First-principles data

amorphous-phase InGaZnO4, O atom (bonded to 2 In, 1 Ga and 1 Zn; 3.26 Å from the defect) at an O vacancy (charge 0; the missing O was bonded to 3 In and 1 Ga; nearest metals In at 1.9 Å, In at 2.0 Å, In at 2.5 Å, Ga at 2.5 Å and Ga at 2.9 Å) / HSE06 on r2SCAN geometries (remark: such values missed their lab check; a learned potential made the glass) / ¹⁷O quadrupole coupling C_Q (eQV_zz/h): -3.00 MHz